| formula | symmetry | method | result |
|---|---|---|---|
| ClO3SrV | Pnma, orthorhombic | DFT-r2SCAN | electron effective mass along [010] 1.7 m_e; me* along a 6.7 m_e; electron m* (∥ c) 10 m_e |
| BrGa | C2/m, monoclinic | r2SCAN+rVV10 | hole effective mass along the b axis 0.070 m_e; hole effective mass mh* at 6° from [100] 1.0 m_e; hole effective mass at 6° from the c* axis 3.6 m_e |
| C3Ge3Nb2Sc4 | C2/c, monoclinic | DFT-r2SCAN | mean Bader effective charge QB of Sc 1.62 e; mean Bader effective charge QB of Nb 1.44 e; mean Bader effective charge QB of Ge -1.08 e; mean Bader effective charge QB of C -2.04 e |
| Ag2Al2Sc3 | Cmmm, orthorhombic | DFT-r2SCAN | E_form -0.30 eV per atom |
| CaLa7 | Fm-3m, cubic | DFT-r2SCAN | real part of the dielectric function at 633 nm -14; imaginary permittivity ε″ at 633 nm 18 |
| La2ZnSe4 | Fd-3m | r2SCAN+rVV10 | mean Bader basin volume V_Bader of La 21.9 Å^3; mean Bader basin volume V_Bader of Zn 16.1 Å^3; mean Bader basin volume V_Bader of Se 37.5 Å^3 |
| Ba5Ga4S7Te4 | Imm2, orthorhombic | r2SCAN+rVV10 | E_form -1.60 eV per atom |
| CoCuHfSc | F-43m, cubic | DFT-r2SCAN | ε″ (interband, 0.5 eV) 49; ε″ (interband, 0.75 eV) 37; ε″ (interband, 1 eV) 22; ε″ (interband, 1.25 eV) 14; ε″ (interband, 1.5 eV) 11; ε″ (interband, 2 eV) 18 |
| CsRbSe3V | C2/m, monoclinic | r2SCAN+rVV10 shifted to the HSE06 gap | computed absorption onset relative to the band gap 0.16 eV; direct absorption edge (α = 10 μm⁻¹) 3.29 eV; coefficient of direct absorption for 589 nm light 0.00 per μm; η_max of an ideal 0.5 μm thick solar cell (direct transitions only) 10.6 % |
| TlPuO4 | P21/c | r2SCAN+U | net magnetic moment μ 0.00 μB per atom |
| Ir3Ti4Zn | Fmmm, orthorhombic | DFT-r2SCAN | Drude plasma energy ħΩ_p 3.58 eV; rms band velocity at the Fermi level 2.99 ×10⁵ m/s; interconnect figure of merit ρλ 12.5 ×10⁻¹⁶ Ω m²; smallest principal plasma frequency 3.14 eV; largest principal value of ωp 3.80 eV; resistivity × MFP along the best axis 10.9 ×10⁻¹⁶ Ω m² |
| BaNpO2(PO4)·H2O | P2_1/c, monoclinic | DFT-r2SCAN | Np spin moment magnitude (with SOC) 1.47 μB |
| CoFeP2Sr | I-4m2, tetragonal | DFT-r2SCAN | net magnetic moment μ 0.00 μB per atom |
| ScIrCuSi2 | I-4m2 | DFT-r2SCAN | Fermi-level density of states g(EF) in the presence of SOC 0.57 per eV per atom; cohesive energy per atom with spin-orbit coupling (SOC) 5.44 eV per atom |
| F12Fr2Ga3Na | R-3m, rhombohedral | r2SCAN shifted to the HSE06 gap | direct absorption edge (α = 1 μm⁻¹) 8.09 eV; computed absorption onset relative to the band gap 0.20 eV; direct absorption edge (α = 10 μm⁻¹) 8.93 eV; coefficient of direct absorption for 589 nm light 0.00 per μm; η_max of an ideal 0.5 μm thick solar cell (direct transitions only) 0.0 % |
| BaPt2ZnSn | I-4m2 | DFT-r2SCAN | mean Bader effective charge QB of Ba 1.32 e; mean Bader effective charge QB of Pt -1.16 e; mean Bader effective charge QB of Zn 0.42 e; mean Bader effective charge QB of Sn 0.59 e |
| Ru3Sc7 | C2/m, monoclinic | DFT-r2SCAN | ⟨ε2^inter⟩ (800–2500 nm) 32 |
| BTiW | Cmcm, orthorhombic | DFT-r2SCAN | ⟨ε2^inter⟩ (800–2500 nm) 27 |
| ordered Cu2In0.5Ga0.5 | C2/m, monoclinic | DFT-r2SCAN | ε″ (interband, 3 eV) 13; ε″ (interband, 5 eV) 6.1 |
| RhV2Te6 | C2/m | r2SCAN+rVV10 | ρλ figure of merit along the worst transport axis 198 ×10⁻¹⁶ Ω m² |
| PaNS | P4/nmm | r2SCAN shifted to the HSE06 gap | computed absorption onset relative to the band gap 0.67 eV; direct absorption edge (α = 10 μm⁻¹) 1.82 eV; coefficient of direct absorption for 589 nm light 22 per μm; η_max of an ideal 0.5 μm thick solar cell (direct transitions only) 12.4 % |
| Hf4N5Sc | I4/m, tetragonal | DFT-r2SCAN | EFG Vzz (Sc) -0.32 ×10²¹ V/m²; asymmetry parameter η of the Sc EFG tensor 0.00; Sc NQCC (absolute value) 1.70 MHz; highest NQR transition frequency for Sc 0.364 MHz; EFG Vzz (Hf) 1.16 ×10²¹ V/m²; asymmetry parameter η of the Hf EFG tensor 0.38 |
| F7SiYb | P2_1, monoclinic | DFT-r2SCAN | separation of the valence-band edges of the two spin channels 0.90 eV |
| O12Se2TlV3 | P6_3, hexagonal | r2SCAN+rVV10 | energy separation between the two highest valence bands 0.00 eV |
| FeNi5 | Cmmm, orthorhombic | DFT-r2SCAN | net magnetic moment μ 1.11 μB per atom |
| I6MnSnTl2 | R3, rhombohedral | r2SCAN+U+rVV10 shifted to the HSE06 gap | computed absorption onset relative to the band gap 0.21 eV; direct absorption edge (α = 10 μm⁻¹) 2.92 eV; coefficient of direct absorption for 589 nm light 0.00 per μm; η_max of an ideal 0.5 μm thick solar cell (direct transitions only) 7.5 % |
| HInS2 | Pmn2_1, orthorhombic | DFT-r2SCAN | formation energy relative to the convex hull 18 meV per atom; cohesive energy 3.19 eV per atom; density 4.05 g/cm^3 |
| CsCrW2O8 | P-3m1 | r2SCAN+U | nearest-neighbour bond length d(W–O) 1.74 Å; nearest-neighbour bond length d(Cr–O) 1.96 Å; nearest-neighbour bond length d(Cs–O) 3.28 Å |
| BaBiClO6Se2 | Cmc2_1, orthorhombic | DFT-r2SCAN | energy separation between the two highest valence bands 0.00 eV |
| BiInO8Ta2 | P-1, triclinic | DFT-r2SCAN | mean Bader basin volume V_Bader of Bi 17.1 Å^3; mean Bader basin volume V_Bader of In 11.8 Å^3; mean Bader basin volume V_Bader of Ta 9.2 Å^3; mean Bader basin volume V_Bader of O 13.2 Å^3 |
| O7P2Zr | Pnnm, orthorhombic | DFT-r2SCAN | electron band mass 0.99 m_e |
| Zn6Ga5 | C2/m | DFT-r2SCAN | Zn 3d orbital occupancy per atom 10; zinc 3d band centre (filled states only, Fermi level at zero) -7.88 eV; Ga 4s orbital occupancy per atom 1.4; gallium 4s band centre (filled states only, Fermi level at zero) -5.91 eV; Ga 4p orbital occupancy per atom 2.5; gallium 4p band centre (filled states only, Fermi level at zero) -4.02 eV |